Computed values

Q: What does MACE-MPA-0 (machine-learned potential) give for intermetallic GaSn [P-6m2]?
A: The enthalpy of formation is 0.1 eV per atom.

Task: estimate the MACE-MPA-0 (machine-learned potential) result for Mg₂BiSbO₆ [R-3].
Answer: G_Hill 68.46 GPa, polycrystalline Young's modulus (Hill) 176.4 GPa, stiffness matrix element C11 252.6 GPa, stiffness matrix element C12 104.7 GPa, stiffness matrix element C13 84.20 GPa and stiffness matrix element C33 210.1 GPa

Q: What does rev-vdW-DF2 give for Ta2ReS2Se4 [P3m1]?
A: The R at 589 nm is 30.49 %, the index of refraction n for 589 nm light is 3.364, the absorption index k at 589 nm is 0.559, the index of refraction n for 193 nm light is 1.979 and the absorption index k at 193 nm is 2.218.

Task: estimate the SevenNet-0 (machine-learned potential) result for yttrium lead oxide (Y₅Pb₂O₁₂) [C2/m] (remark: without LO-TO splitting).
Answer: top zone-centre optical mode 594 1/cm

Task: estimate the HSE result for hafnium telluride (HfTe₅) [Cmcm] (remark: doubtful: it includes the strain energy of another functional's geometry).
Answer: enthalpy of formation -0.5 eV per atom

Q: What does HSE give for SnSi₇C₂Ge₆ [R3m] (+1.6% (0001) biaxial strain)?
A: The calculated VBM–CBM gap is 0.0 eV.

Q: What does GGA-PBEsol give for lutetium oxide (Lu₃O) [P6₃/mcm] (+1.6% (10-10) biaxial strain)?
A: The DOS near EF (about ±0.2 eV) is 0.915 states/eV per atom, the strain-induced change in total energy is 4.718 meV per atom and the direction-averaged in-plane stress σip (positive for tension) is 2.282 GPa.

Task: estimate the GGA-PBEsol result for cubic SrTiO₃.
Answer: median optical transition energy 5.467 eV

Task: estimate the r²SCAN result for lead mercury sulfide (PbHg₂S₃) [P3m1] (with the lattice vectors of PbCd₂S₃).
Answer: average electron effective mass 0.16 m_0

Q: What does HSE give for AlInB8P6Sb4 [Pm] (-2% uniaxial strain along [010])?
A: The first-shell Sb bond distance (max.) is 2.251 Å and the average lateral strain is 0.333 %.

Q: What does GGA-PBEsol give for intermetallic SrRu₂Sn₂ [I4/mmm]?
A: The stiffness matrix element C33 is 121.8 GPa, the stiffness matrix element C44 is 26.73 GPa, the Poisson's ratio νH in the Hill approximation is 0.339, the longitudinal wave speed cL in a polycrystal is 4.074 km/s, the isotropic aggregate VS is 2.010 km/s and the elastic Debye temperature θD is 238.4 K.

Q: What does HSE give for intermetallic Mn₂CoNi₄ [Imm2] (remark: doubtful: it includes the strain energy of another functional's geometry)?
A: The enthalpy of formation is 0.1 eV per atom.

Q: What does r²SCAN give for CaYPTe [R3m]?
A: The bulk modulus B0 is 59 GPa.

Q: What does GGA-PBEsol give for LuSbO₄ [I4₁/a] (remark: doubtful: the cell is unstable against strain in DFT)?
A: The stiffness matrix element C11 is 284.9 GPa, the stiffness matrix element C12 is 137.9 GPa, the stiffness matrix element C13 is 77.16 GPa, the stiffness matrix element C33 is 231.5 GPa and the stiffness matrix element C44 is 25.90 GPa.

Task: estimate the LDA result for ZrS2O8 [C2/m] (remark: doubtful: it relaxed to a cell whose proportions differ from the given one's by over 8%).
Answer: enthalpy of formation -2.2 eV per atom
In experiments on ZrS2O8 (Pnma), the formation enthalpy is -2217.1 kJ/mol (298 K).

Task: estimate the PBEsol+D3(BJ) result for intermetallic BaCaBi [P4/nmm].
Answer: lowest q = 0 optical phonon frequency ν_opt (minus sign if imaginary) 33.29 1/cm